First-principles data

* Cd4SSeTe2 (P-42m): PBEsol+D3 heat of formation -0.41 eV atom⁻¹
* KNa$_{2}$PO$_{3}$S (Cm, No. 8): DFT (LDA) (remark: doubtful: it includes the strain energy of another functional's geometry) heat of formation -2.12 eV atom⁻¹
* CaZr2Ni2 (I4/mmm): r2SCAN-L heat of formation -0.16 eV atom⁻¹
* MgZn$_{2}$WN$_{4}$ (I-42m, No. 121): DFT-PBEsol heat of formation -0.53 eV atom⁻¹
* CrRh$_{3}$ (Pm-3m, No. 221): WC (remark: doubtful: it includes the strain energy of another functional's geometry) heat of formation -0.12 eV atom⁻¹
* Ta2Al (P-62m): DFT (LDA) heat of formation -0.04 eV atom⁻¹ [observed: Ta2Al (P42/mnm): formation enthalpy -34.2 kJ/mol (298 K, Knudsen effusion mass spectrometry)]
* Pd$_{2}$Si (dipalladium silicide) (Fm-3m, No. 225): rSCAN heat of formation -0.60 eV atom⁻¹ [observed: Pd2Si (P-62m): formation enthalpy -240 kJ/mol (298 K)]
* TiAlC$_{2}$ (P4/mmm, No. 123): DFT (LDA) heat of formation -0.10 eV atom⁻¹
* ZrTi$_{2}$Si$_{6}$ (C222, No. 21): PET-MAD-S 1.6 (machine-learned potential) heat of formation -0.48 eV atom⁻¹
* NbMoAl$_{10}$ (P312, No. 149): LDA+SOC heat of formation -0.24 eV atom⁻¹
* IrAgCu$_{6}$ (P4/mmm, No. 123): hybrid DFT (HSE06) (remark: doubtful: it includes the strain energy of another functional's geometry) heat of formation 0.10 eV atom⁻¹
* Rh$_{2}$ZnAl (P4/mmm, No. 123): DFT-PBEsol heat of formation -0.79 eV atom⁻¹
* Al4BAs3Bi2 (R3m): DFT (r2SCAN) heat of formation -0.01 eV atom⁻¹
* Nb$_{2}$Se$_{5}$ (Fdd2, No. 43): DFT-PBEsol heat of formation -0.41 eV atom⁻¹
* Mo4CuGa (I422): DFT (r2SCAN) heat of formation 0.16 eV atom⁻¹
* Cd$_{2}$PbS$_{3}$ (P6$_{3}$mc, No. 186): hybrid DFT (HSE06) heat of formation -0.63 eV atom⁻¹
* TiCo$_{4}$Cu$_{3}$ (I4/mmm, No. 139): DFT-PBEsol heat of formation 0.03 eV atom⁻¹
* SrAg$_{2}$Cu (R3m, No. 160): hybrid DFT (HSE06) heat of formation -0.11 eV atom⁻¹
* CdZn$_{4}$S$_{4}$Se (R3m, No. 160): PET-OMAD-S (machine-learned potential) heat of formation -0.73 eV atom⁻¹
* YTiInAl (P4mm, No. 99): MS-B86bl (remark: not the ground state) heat of formation -0.32 eV atom⁻¹
* La$_{4}$AuGa (P4/mmm, No. 123): DFT (r2SCAN) heat of formation -0.46 eV atom⁻¹
* Zr$_{2}$AuZn (Pmmm, No. 47): DFT-PBEsol heat of formation -0.41 eV atom⁻¹
* BaCaZn (P4/mmm, No. 123): DFT (LDA) heat of formation -0.11 eV atom⁻¹
* Tl$_{2}$CuSbS$_{4}$ (I-42m, No. 121): r2SCAN+SOC heat of formation -0.21 eV atom⁻¹